DFT results

[r2SCAN+rVV10] cubic lanthanum aluminate (110)/orthorhombic disilicon dinitride oxide (110) interface: W_sep = 2.01 J/m2, shortest interfacial contact distance = 1.65 Å, interface dipole = -0.880 eV
[r2SCAN+rVV10] tetragonal Nb4O5(100)/hexagonal tungsten carbide (10-10) interface: W_sep = 4.06 J/m2, shortest interfacial contact distance = 2.00 Å, contact potential difference Φ(Nb4O5) − Φ(WC) = -0.942 eV
[r2SCAN+rVV10] bcc cesium(100)/tetragonal barium titanate (100) interface: shortest interfacial contact distance = 2.91 Å, interface dipole = -2.23 eV
[r2SCAN+rVV10] trigonal titanium ditelluride (0001)/cubic ScAuSn(110) interface: shortest interfacial contact distance = 2.73 Å, interface dipole = 0.762 eV
[r2SCAN+rVV10] Fm-3m Pt(111) on P42/mnm TiO2(100): shortest interfacial contact distance = 2.05 Å, interface dipole = 0.0959 eV
[r2SCAN+rVV10 with HSE06 band edges] P4/mmm BaNb7O9(001) on Pnma BiCuS2(001) (remark: this method failed a lab check: a barrier's change between two metals on one substrate): Schottky barrier to the conduction band = 0.0850 eV, Schottky barrier to the valence band = 1.12 eV
[r2SCAN+rVV10 with HSE06 band edges] α-Li2O(111) deposited on orthorhombic neodymium orthoborate (011) (remark: 4f levels left out): valence band lineup (Li2O measured from NdBO3) = 0.145 eV, conduction band lineup (Li2O measured from NdBO3) = 0.390 eV
[r2SCAN+rVV10 with HSE06 band edges] hexagonal niobium diboride (10-11) contact to hexagonal tungsten diselenide (0001) (remark: this method failed a lab check: a barrier's change between two metals on one substrate): Schottky barrier to the conduction band = 0.420 eV, Schottky barrier to the valence band = 0.996 eV
[r2SCAN+rVV10] MAX-phase Zr2InN(0001)/tetragonal tin(101) interface: W_sep = 3.41 J/m2, shortest interfacial contact distance = 3.01 Å, contact potential difference Φ(Zr2InN) − Φ(Sn) = 0.507 eV
[r2SCAN+rVV10 with HSE06 band edges] cubic scandium monoselenide (100) contact to tetragonal strontium orthotitanate (001) (remark: this method failed a lab check: a barrier's change between two metals on one substrate): Schottky barrier to the conduction band = -0.225 eV, Schottky barrier to the valence band = 3.76 eV
[r2SCAN+rVV10 with HSE06 band edges] hexagonal tungsten diboride (0001) contact to rhombohedral aluminum fluoride (01-12) (remark: this method failed a lab check: a barrier's change between two metals on one substrate): Schottky barrier to the conduction band = 2.65 eV, Schottky barrier to the valence band = 8.10 eV
[r²SCAN] Mn6GeSi [P4/mmm]: volumetric mass density = 7.19 g/cm3, energy relative to the most stable decomposition products = 0 meV per atom, atomisation energy per atom = 3.71 eV atom⁻¹, Fermi-level density of states = 0.43 per eV per atom